DFT-PBE predicts that a sheet of CaPb3I8 (P-3m1) (2 layers) has a valence band maximum below the vacuum level of 6.42 eV.
DFT (LDA) gives the (110) surface of zinc-blende SiGe (F-43m) (9.8 Å film, hydrogen-capped) a valence band maximum below the vacuum level of 4.61 eV.
DFT-PBE predicts that a free-standing 2D crystal of indium gallium sulfide InGaS2 (remark: doubtful) has a valence band maximum below the vacuum level of 6.23 eV.
PBE+D3 gives the (010) facet of Si3GeC2 (Cc) (10.1 Å film) a valence band maximum below the vacuum level of 4.72 eV.
rev-vdW-DF2 predicts that a free-standing 2D crystal of AgNO2 (Imm2) (3 layers) has a valence band maximum below the vacuum level of 6.67 eV.
rev-vdW-DF2 predicts that a free-standing 2D crystal of sodium rhenium iodide Na2ReI6 (R-3) (1 layer) has a valence band maximum below the vacuum level of 6.19 eV.
DFT-PBEsol gives the (11-20) facet of trigonal LiNbO3 (7.7 Å film) a valence band maximum below the vacuum level of 7.20 eV.
DFT (r2SCAN) predicts that the (010) facet of α-PbF2 (Pnma) (9.6 Å film) has a valence band maximum below the vacuum level of 6.33 eV.
PW91 predicts that the (11-20) surface of MgZnO2 (P3m1) (6.6 Å film) has a valence band maximum below the vacuum level of 5.82 eV.
PBEsol+D3(BJ) gives a free-standing 2D crystal of Ga2SeS (remark: doubtful) a valence band maximum below the vacuum level of 5.99 eV.
rev-vdW-DF2 gives the (010) facet of scandium aluminum nitride ScAl5N6 (C2/m) (8.8 Å film) a valence band maximum below the vacuum level of 4.83 eV.
r²SCAN+D3(BJ)-ATM predicts that a free-standing 2D crystal of WSSe (remark: doubtful) has a valence band maximum below the vacuum level of 5.28 eV.
optB88-vdW predicts that a free-standing 2D crystal of copper tungsten sulfide Cu2WS4 (P-42m) (2 layers) has a valence band maximum below the vacuum level of 5.96 eV.
DFT-PBEsol gives a (110)-cut slab of potassium fluoride KF (about 11 Å thick) a valence band maximum below the vacuum level of 5.62 eV.
HSE06@PBE predicts that a sheet of 3R-MoSe2 (R3m) (4 layers) (remark: doubtful) has a valence band maximum below the vacuum level of 5.03 eV.
DFT-PBE predicts that the (101) surface of SrCo2As2 (I4/mmm) (3.8 Å film) has a valence band maximum below the vacuum level of 4.37 eV.